Calculated properties

Calculations on TiNb5Mo6 intermetallic (Immm) with PET-MAD-S 1.6 (machine-learned potential) yield a lowest optical phonon frequency at Γ (imaginary shown as negative) of 122.8 1/cm.

Calculations on HfNi6Sb (hafnium nickel antimonide) (P4/mmm) with DFT (r2SCAN) yield a unit-cell edge length a of 3.699 angstrom, a cell length c of 7.341 angstrom, a density of 10.79 g cm⁻³, a mean nearest-neighbor separation of 2.606 angstrom and a mean bond length at the Hf site for 12-fold coordination of 2.609 angstrom.

Calculations on VCrPd14 (P4/mmm) with DFT (PBEsol) (remark: doubtful) yield a D(E) averaged from about 0.4 eV below to about 0.4 eV above EF of 1.223 states/eV per atom, a spin polarisation near the Fermi level of 8.71 % and a maximum local spin moment of 2.602 μB.

With optPBE-vdW, we obtain for a (11-20)-oriented surface of Hf3NbN4 (hafnium niobium nitride) (R-3m) (6.3 Å slab) a work function Φ of 3.65 eV.

With rev-vdW-DF2, we obtain for a neutral missing zinc atom in CaCuZnAl intermetallic (R3m) (relative to the pure elements, supercell of 32 atoms) (remark: doubtful: it includes the strain energy of another functional's geometry) a ΔEf of 0.83 eV.

Calculations on vanadium substituting for titanium in ZnTiN2 (zinc titanium nitride) (Pna21) (1 of 8 replaced) with PET-OMat-S (machine-learned potential) yield a substitution energy of 1.31 eV.

Calculations on Ca4Al2N (calcium aluminum nitride) (I41/amd) with hybrid DFT (HSE06) (remark: doubtful: it includes the strain energy of another functional's geometry) yield an E_form of -0.48 eV per atom.

With DFT (r2SCAN), we obtain for bismuth substituting for sulfur (site 2 of 3) in Cd3S3Te4Zn4 (R3m) (1 of 9 replaced) a substitution energy of 2.78 eV.

With DFT (r2SCAN), we obtain for Y2Ni7 intermetallic (R-3m) an E_form of -0.34 eV per atom.

With hybrid DFT (HSE06), we obtain for a neutral Al vacancy in Pd3Au2Al (C2/m) (36-atom cell) a D(E) averaged from about 0.4 eV below to about 0.4 eV above EF of 0.217 states/eV per atom.

With DFT (PBEsol), we obtain for a (101)-oriented surface of Ti5MnRh4 intermetallic (P4/mmm) (8.7 Å slab) a magnetic moment per atom of 0.05 μ_B/atom.

With DFT (r2SCAN), we obtain for cobalt substituting for palladium (next to 4 Mo and 8 Pd) in MgMoPd6 intermetallic (P4/mmm) (1 of 24 replaced) a substitution energy of 0.73 eV.

With N12, we obtain for a neutral missing selenium atom (site 1 of 5) in a sheet of S3Se5Sn2V2 (relative to the pure elements, supercell of 36 atoms) (remark: doubtful: it includes the strain energy of another functional's geometry) a ΔEf of 0.47 eV.

With DFT (PBEsol), we obtain for a neutral Br vacancy in a sheet of ScOBr (24-atom cell) (remark: doubtful) an ionization potential of 4.11 eV.

With DFT (r2SCAN), we obtain for a neutral Ga vacancy (site 3 of 5) in InGa5AlP7 (Imm2) (28-atom cell, from the pure elements) (remark: doubtful: it includes the strain energy of another functional's geometry) a ΔEf of 4.70 eV.

Calculations on Ru4Co5Ir3 intermetallic (C2) with DFT (r2SCAN) yield a mean bond length at the Co site for 12-fold coordination of 2.586 angstrom and a mean bond length at the Ir site for 12-fold coordination of 2.603 angstrom.